Formula & Symmetry & Case & Functional & Remark & Fermi-contact hyperfine coupling a for silicon-29 [MHz] & b(²⁹Si) (A∥ = a + 2b) [MHz] \\
\hline
4H-SiC & P63mc & Rh on Si's site, 4H polytype, charge -2, spin 3/2, on the hexagonal site of Si, about C3v symmetry, nucleus: Si with 4 C at 1.83 to 1.90 Å, 3.08 Å from the atom with the most spin, mean of 3 alike & PBEsol on HSE06 geometries & the isotropic part lacks core polarization & -4.24 & 0.20 \\
diamond cubic Si & Fd-3m & In on Si's site next to Pt on Si's site, charge 0, spin 1/2, about Cs symmetry, nucleus: Si with 4 Si at 2.35 to 2.36 Å, 3.76 Å from the atom with the most spin, mean of 2 alike & DD-PBE0 on HSE06 geometries & the isotropic part lacks core polarization & -17.4 & -3.64 \\